compound, symmetry, case, functional, remark, result
bare alpha-Al2O3(0001), -, "ligand transfer O* + MoF6 → O-MoF5* + F*, which hands F to a top Al atom (originally bonded to 3 O), 1.37 nm² cell", r2SCAN+rVV10, not checked against measurements, "activation barrier relative to the adsorbed state 0.07 eV; relative energy of the transition state, with the separated reactants as zero -2.31 eV; overall barrier (largest rise from any state to a later one) 0.07 eV"
NH2 adsorbate on a clean TiSi2(001) substrate (C54 phase), -, "coverage 0.64 per nm², intact", rev-vdW-DF2, "not checked against measurements; the thin slab distorts; the surface is metastable, as it has a lower form", binding energy to the surface (negative if bound) -3.73 eV
CaNi2P2, I4/mmm, -, RPBE + Boltzmann transport, the same calculation in r2SCAN missed its lab check, "electrical resistivity due to phonon scattering at 295 K, current along a 19.3 μΩ·cm; ρph along the c axis at 295 K 9.97 μΩ·cm; phonon-limited electrical resistivity at 295 K, averaged over directions 14.7 μΩ·cm"
reaction AsHCl2(g) + e⁻ → AsCl2(g) + H⁻(g), -, -, B2GP-PLYP-D3(BJ)//ωB97X-D3(BJ), not checked against measurements, reaction threshold energy from thermochemistry at 0 K 2.16 eV
monoclinic AuAl, #11, "randomly distributed substitutional Al on Au sites, 6.0 per 100 lattice sites, or 12% of the Au sites, atoms at rest, averaged over directions", LDA + Kubo-Greenwood on PBEsol geometries, "not checked against measurements; the perfect host distorts too; a cell changed shape, which a film might not allow", residual electrical resistivity 29.7 μΩ·cm; concentration-normalised residual resistivity of the defects 5.0 μΩ cm per % of sites
amorphous oxide with a metal composition of In:Ga:Zn = 2:1:2, -, "O atom (bonded to 1 In and 3 Zn; 2.98 Å from the defect) at an O vacancy (charge 0; the missing O was bonded to 1 In, 1 Ga and 1 Zn; nearest metals Ga at 1.6 Å, Zn at 1.6 Å, In at 2.0 Å, In at 3.5 Å and Ga at 3.6 Å)", HSE06 on r2SCAN geometries, "such values missed their lab check; a learned potential made the glass; the sign means little, as η is near 1", ¹⁷O quadrupolar coupling constant C_Q -3.66 MHz
cleavage of the AlH(SiH3)–H bond in gas-phase AlH2(SiH3), -, -, B2GP-PLYP-D3(BJ)//ωB97X-D3(BJ), not checked against measurements, dissociation energy at 0 K 3.41 eV
amorphous InGaZnO4 (cooled at 270 K/ps), -, "Zn atom (bonded to 4 O at 1.91 to 2.12 Å), defect-free, quenched sample 4", r2SCAN with semicore states, such values missed their lab check; a learned potential made the glass, ⁶⁷Zn quadrupole coupling constant (C_Q) 21.3 MHz
Cl on S's site with added H near the interface of amorphous HfO2 on monolayer MoS2, -, 1.3 Å into the monolayer MoS2 from interface 1, TASK, one site in one model; one charge is only metastable; the same calculation in HSE06 missed its lab check, (+1/0) charge transition level above the VBM of monolayer MoS2 1.87 eV; (0/-1) charge transition level above the VBM of monolayer MoS2 2.30 eV; (-1/-2) charge transition level above the VBM of monolayer MoS2 2.36 eV
gaseous nPrOH, -, name: 1-propanol, ωB97M-V//ωB97X-D3(BJ), -, cation relaxation energy (E_relaxed − E_neutral geometry) -0.68 eV
"thermal ALD of TaSi2 on Si-terminated TaSi2(10-12) from TaI5, then Si3H8", -, "doses: 10 Pa for 2 s then 100 Pa for 10 s, with 5 s purges", a mean-field microkinetic model on optB88-vdW//rev-vdW-DF2 (worse than guessing on published processes), "this model missed its lab check; growth from the precursor alone may be false; saturation is unsure, as dense layers rebuild the surface; etching; that may be false, as this functional puts deposition too far uphill; the amount may depend on the film's assumed reach", net growth per cycle (GPC) of Si at 300 °C -0.76 atoms/nm²; net growth per cycle (GPC) of Ta at 300 °C -0.38 atoms/nm²; net growth per cycle (GPC) of Si at 400 °C -10 atoms/nm²; net growth per cycle (GPC) of Ta at 400 °C -5.0 atoms/nm²
"AlCl3 adsorbed on fluorinated bixbyite In2O3(111), with 3.4 bridging F per nm²", -, "coverage 0.56 per nm², intact", r2SCAN+rVV10, a bond of the surface opens, shortest Cl-In bond length between adsorbate and surface 2.72 angstrom; shortest Al-F bond length between adsorbate and surface 1.71 angstrom; largest Δr(Al–Cl) upon adsorption 0.114 angstrom
an antiparallel bilayer of ZrSe2 midway between AbC AcB and AbC BaC stacking, -, "sites lettered from the bottom, anions in capitals, doped by two symmetric gates, carriers at 300 K, atoms held fixed", DFT (LDA), not checked against measurements, electronic free energy relative to AbC AcB stacking with 3×10¹³ holes per cm² 11.86 meV per unit cell; electronic free energy relative to AbC AcB stacking with 1×10¹³ holes per cm² 12.03 meV per unit cell; electronic free energy relative to AbC AcB stacking with 0.3×10¹³ holes per cm² 12.00 meV per unit cell; electronic free energy relative to AbC AcB stacking with no carriers 12.02 meV per unit cell; electronic free energy relative to AbC AcB stacking with 0.3×10¹³ electrons per cm² 12.06 meV per unit cell; electronic free energy relative to AbC AcB stacking with 1×10¹³ electrons per cm² 12.08 meV per unit cell
aluminum nitride, -, La at the Al position, DD-RSH-CAM, -, free-to-bound emission linewidth at room temperature (electron capture in charge state +1) 0.62 eV
bare NiAl(110) surface, -, "bis(cyclopentadienyl)ruthenium adsorbed, 0.92 nm² cell", rev-vdW-DF2//r2SCAN+rVV10, not checked against measurements, "adsorption energy for molecular (undissociated) adsorption, negative if favorable -0.58 eV"
Si-terminated fluorite NiSi2(111) with one adsorbed S atom per cell, -, "cut with its top layer 0.78 Å above the next (Ni) layer, 151 Å² surface cell", r2SCAN + Boltzmann transport, this method missed its lab check on pure metals, "fraction of drift momentum lost in surface scattering, 1 - p (0 if specular) 0.518; thickness-normalized surface resistivity contribution, Δρ·t per surface, thick film 15.71 μΩ cm nm; diffuse surface scattering cross section per defect 3.5 Å²; excess ρ·t over the clean surface for a normalized defect density of 1 nm⁻² 1.05 μΩ cm nm"
reaction Ir(acac)3* → Ir(acac)2* + acac* on Ir(111) precovered with 1.2 acac per nm², -, "1.61 nm² cell, acac: acetylacetonate", RPBE//rev-vdW-DF2, "the barrier may be far too high, as the path may not begin at the reactant's lowest pose; DFT didn't follow the whole path; the reactant is unbound in this method, so this means little", activation barrier relative to the adsorbed reactant 1.31 eV
Cl in place of one Al atom 4.4 Å below the Al/Ir-terminated IrAl(110) surface, -, -, BEEF-vdW on rescaled rev-vdW-DF2 geometries, the same calculation in rev-vdW-DF2 missed its lab check on pure metals, Cl_Al defect formation energy with chemical potentials fixed by gas-phase HCl minus ½ H2 for Cl and the elemental solid for Al 7.27 eV
amorphous Ga-Zn mixed oxide with a molar Ga-to-Zn ratio of 5:1, -, "O atom (bonded to 3 Ga; 2.33 Å from the defect) at interstitial H (charge +1; as a hydroxyl; nearest metals Ga at 2.5 Å, Zn at 2.6 Å, Ga at 2.8 Å, Ga at 3.4 Å and Zn at 3.5 Å)", DFT (r2SCAN), "not checked against measurements; a learned potential made the glass; includes a lasting rearrangement of the glass; without the cell's charged background, about 0.2 eV higher per unit of positive charge; with the core hole its sign may differ", "O 1s binding energy shift in the initial-state approximation, relative to the O mean in the pristine film -0.19 eV; initial-state O 1s core-level binding energy shift relative to the same atom in the defect-free structure 0.15 eV"
a-HfO2 slab with 6.7 surface OH per nm², -, "HfCl4 adsorbed on a full inhibitor layer of 2,2,6,6-tetramethyl-3,5-heptanedione (enol) (bound by Hthd + OH* → C11H19O2* + H2O; 1.7 per nm²), less one molecule per cell,, 1.19 nm² cell, gas at 10 Pa", transition-state theory on ωB97M-V//r2SCAN+rVV10, not checked against measurements; one patch of a glass that a learned potential made; with estimated vibrations, "log10 of the equilibrium fractional coverage by the intact molecule at 250 °C, ignoring reactions 0.0"
alpha-gallium(III) oxide, -, As at the O position, DD-RSH-CAM, -, "nearest-neighbour distance dNN of As (neighbour: O), charge +7 1.70 angstrom; Δr(As) from the lattice site, q = +7 2.30 angstrom; nearest-neighbour distance dNN of As (neighbour: O), charge +5 1.70 angstrom; Δr(As) from the lattice site, q = +5 1.22 angstrom; nearest-neighbour distance dNN of As (neighbour: O), charge +4 1.75 angstrom; Δr(As) from the lattice site, q = +4 1.29 angstrom"
t-ZrO2:Ba (P42/nmc) with 6.25% Ba on the cation sublattice and 3.12% charge-compensating V_O on the O sublattice, -, "stress-free, one quasi-random Zr30Ba2O62 cell", DFT (r2SCAN), "not checked against measurements; the tetragonal cell is distorted, and is tetragonal only on average", average high-frequency dielectric constant ε∞ 4.97
gas-phase dissociative electron attachment e⁻ + BMeBr → BBr + CH3⁻, -, -, ωB97M-V//ωB97X-D3(BJ), not checked against measurements, reaction threshold energy from thermochemistry at 0 K 2.75 eV
gaseous ZnMe(OAc), -, name: (acetato)(methyl)zinc, ωB97M-V//ωB97X-D3(BJ), -, C 2p weight in the hole orbital created by vertical ionization 64 %; O 2p weight in the hole orbital created by vertical ionization 18 %; Zn 4s weight in the hole orbital created by vertical ionization 7 %; fraction of the vertically ionized orbital outside the occupied free-atom shells 5 %; root-mean-square radius of the orbital emptied on vertical ionisation 2.0 angstrom
Si–O bond cleavage by H2SO4 in the low-k organosilicate cluster model Si(CH3)3-OSiH3 in aqueous solution, -, "3 further explicit waters, etchant at 1 mol/L, its parts already together, direct path with no adduct", ωB97M-V/SMD//B3LYP-D4, this method missed its lab check; the change with temperature is unreliable, Gibbs free energy barrier at 80 °C (largest rise from the reactants or any preceding minimum) 97.2 kJ mol⁻¹; log10 of the Eyring rate constant per bond (s⁻¹) at 80 °C and 1 M preassociated etchant -1.5; Gibbs free energy barrier at 160 °C (largest rise from the reactants or any preceding minimum) 110.3 kJ mol⁻¹; log10 of the Eyring rate constant per bond (s⁻¹) at 160 °C and 1 M preassociated etchant -0.4
rhombohedral HfNi3, #166, r2SCAN structure, LAK + Boltzmann transport with a constant mean free path, not checked against measurements, "transverse orbital magnetoresistance Δρ/ρ at Bλ = 100 T nm (averaged over three axes) 1.2 %; transverse orbital magnetoresistance Δρ/ρ at Bλ = 1000 T nm (averaged over three axes) 44 %; longitudinal orbital magnetoresistance Δρ/ρ at Bℓ = 100 T nm, averaged over three axes 0.57 %; longitudinal orbital magnetoresistance Δρ/ρ at Bℓ = 1000 T nm, averaged over three axes 13 %"
α-cristobalite SiO2(101) with 4.9 single silanols per nm², -, "Cl atom (in CH3Cl2HfO; bonded to Hf; Cl-Hf 2.39 Å) of the adsorbed product of the step O-HfCl3* + MeOH → O-HfCl2(OMe)* + HCl (earlier: HfCl4 binds at O-H and loses Cl as HCl), coverage 0.61 per nm²", PBEsol ΔSCF on r2SCAN+rVV10 geometries, not checked against measurements; the product may have lower forms, chemical shift ΔEb of the chlorine 2p3/2 binding energy relative to chlorine bonded to hafnium in HfCl4 vapour -1.33 eV
cluster of 4 Mo atoms on a single layer of 1T-HfS2, -, "lowest form found, unreacted with the surface", r2SCAN+rVV10, this method missed its lab check; rests on an intact structure that is metastable against reacting with the surface, "−E_form per atom of the adsorbed cluster, relative to isolated adatoms (positive = stable) 0.42 eV; single-atom removal energy, referenced to an isolated adatom on the surface 1.44 eV; E_form per atom (vs. bulk metal) 2.49 eV; Eb = (E_slab + n E_atom − E_cluster/slab)/n 3.50 eV; reaction energy for dissociation into adsorbed fragments of 2 and 2 atoms 2.87 eV"
pristine wurtzite ZnO(10-10), -, "reaction Zn* + 2 HCl(g) + TMEDA(g) → Zn vacancy holding 2 H + ZnCl2(TMEDA)(g) (TMEDA = tetramethylethylenediamine) at a top Zn atom (originally bonded to 3 O), 1.34 nm² cell", HSE06-D3(BJ)//r2SCAN+rVV10, not checked against measurements, ΔE_rxn per atom removed (overall reaction) -3.02 eV
cubic boron phosphide, #216, intrinsic stacking fault (ISF) on (111), HSE06 on r2SCAN geometries, -, fault energy per unit area 75.7 mJ/m²
SiH3F* → SiH3* + F* on the Si-terminated (10-11) surface of hexagonal MoSi2, -, -, RPBE//rev-vdW-DF2, not checked against measurements, ΔrE for separately adsorbed species -0.37 eV
hexagonal HfRuSi, #189, r2SCAN structure, LAK, -, ballistic conductance per unit area across the (0001) plane 0.821 ×10¹⁵ S/m²; ballistic conductance per unit area across the (10-10) plane 0.211 ×10¹⁵ S/m²; ballistic conductance per unit area across the (11-20) plane 0.208 ×10¹⁵ S/m²; ballistic conductance per unit area across the (10-11) plane 0.714 ×10¹⁵ S/m²